First-principles data

Task: estimate the r2SCAN result for YNiP (No. 194).
Answer: states at the Fermi level per eV per atom of its element (Y 4d) 0.68, states at the Fermi level per eV per atom of its element (Ni 3d) 0.36 and states at the Fermi level per eV per atom of its element (P 3p) 0.17

Q: What does r2SCAN give for BaCaPd2Zn2 (No. 164)?
A: The states at the Fermi level per eV per atom of its element (Ba 5d) is 0.53, the states at the Fermi level per eV per atom of its element (Ca 3d) is 0.28, the states at the Fermi level per eV per atom of its element (Pd 4d) is 0.10 and the states at the Fermi level per eV per atom of its element (Zn 3d) is 0.005.

Task: estimate the r²SCAN+U result for MnAm2SbO7 (Imma).
Answer: states at the Fermi level per eV per atom of its element (Mn 3d) 0.29, states at the Fermi level per eV per atom of its element (Am 6d) 0.046, states at the Fermi level per eV per atom of its element (Am 5f) 1.47, states at the Fermi level per eV per atom of its element (Sb 5s) 0.004, states at the Fermi level per eV per atom of its element (Sb 5p) 0.009 and states at the Fermi level per eV per atom of its element (O 2p) 0.12

Task: estimate the r2SCAN result for Sr2Ag9In3 (No. 63).
Answer: states at the Fermi level per eV per atom of its element (Sr 4d) 0.45, states at the Fermi level per eV per atom of its element (Ag 4d) 0.043, states at the Fermi level per eV per atom of its element (In 5s) 0.055 and states at the Fermi level per eV per atom of its element (In 5p) 0.60

Task: estimate the r²SCAN+rVV10 result for CaLaSe2 (No. 141).
Answer: states at the Fermi level per eV per atom of its element (Ca 3d) 0.25, states at the Fermi level per eV per atom of its element (La 5d) 1.00, states at the Fermi level per eV per atom of its element (La 4f) 0.15 and states at the Fermi level per eV per atom of its element (Se 4p) 0.048

Task: estimate the r2SCAN result for Fe2MnAl (F-43m).
Answer: states at the Fermi level per eV per atom of its element (Fe 3d) 0.29, states at the Fermi level per eV per atom of its element (Mn 3d) 0.27 and states at the Fermi level per eV per atom of its element (Al 3p) 0.23

Task: estimate the r2SCAN result for V6CoPd (No. 200).
Answer: states at the Fermi level per eV per atom of its element (V 3d) 1.04, states at the Fermi level per eV per atom of its element (Co 3d) 0.65 and states at the Fermi level per eV per atom of its element (Pd 4d) 0.39

Q: What does r²SCAN+rVV10 give for Ag2TeSe2 (No. 12)?
A: The states at the Fermi level per eV per atom of its element (Ag 4d) is 0.036, the states at the Fermi level per eV per atom of its element (Te 5s) is 0.007, the states at the Fermi level per eV per atom of its element (Te 5p) is 0.45 and the states at the Fermi level per eV per atom of its element (Se 4p) is 0.15.

Task: estimate the r2SCAN result for Zr5S4 (No. 87).
Answer: states at the Fermi level per eV per atom of its element (Zr 4d) 1.09 and states at the Fermi level per eV per atom of its element (S 3p) 0.13

Q: What does r2SCAN give for Ba8RhAu2In (P2/m)?
A: The states at the Fermi level per eV per atom of its element (Ba 5d) is 0.76, the states at the Fermi level per eV per atom of its element (Rh 4d) is 0.11, the states at the Fermi level per eV per atom of its element (Au 5d) is 0.017, the states at the Fermi level per eV per atom of its element (In 5s) is 0.097 and the states at the Fermi level per eV per atom of its element (In 5p) is 1.17.

Q: What does r2SCAN give for Zr3As2P (P-3m1)?
A: The states at the Fermi level per eV per atom of its element (Zr 4d) is 0.80, the states at the Fermi level per eV per atom of its element (As 4s) is 0.010, the states at the Fermi level per eV per atom of its element (As 4p) is 0.13 and the states at the Fermi level per eV per atom of its element (P 3p) is 0.10.

Q: What does r2SCAN give for Zr5RhZn4 (P4/mmm)?
A: The states at the Fermi level per eV per atom of its element (Zr 4d) is 0.59, the states at the Fermi level per eV per atom of its element (Rh 4d) is 0.49 and the states at the Fermi level per eV per atom of its element (Zn 3d) is 0.008.

Task: estimate the r2SCAN result for Ni2Ge3S3 (No. 148).
Answer: states at the Fermi level per eV per atom of its element (Ni 3d) 0.79, states at the Fermi level per eV per atom of its element (Ge 4s) 0.13, states at the Fermi level per eV per atom of its element (Ge 4p) 0.17 and states at the Fermi level per eV per atom of its element (S 3p) 0.19

Task: estimate the r2SCAN result for Sr2PtZn (P21/m).
Answer: states at the Fermi level per eV per atom of its element (Sr 4d) 0.62, states at the Fermi level per eV per atom of its element (Pt 5d) 0.17 and states at the Fermi level per eV per atom of its element (Zn 3d) 0.007

Task: estimate the r²SCAN+rVV10 result for La4SnTe3 (No. 139).
Answer: states at the Fermi level per eV per atom of its element (La 5d) 0.62, states at the Fermi level per eV per atom of its element (La 4f) 0.13, states at the Fermi level per eV per atom of its element (Sn 5s) 0.004, states at the Fermi level per eV per atom of its element (Sn 5p) 0.20, states at the Fermi level per eV per atom of its element (Te 5s) 0.003 and states at the Fermi level per eV per atom of its element (Te 5p) 0.055

Q: What does r2SCAN give for V14WFe (No. 65)?
A: The states at the Fermi level per eV per atom of its element (V 3d) is 1.16, the states at the Fermi level per eV per atom of its element (W 5d) is 0.46 and the states at the Fermi level per eV per atom of its element (Fe 3d) is 0.64.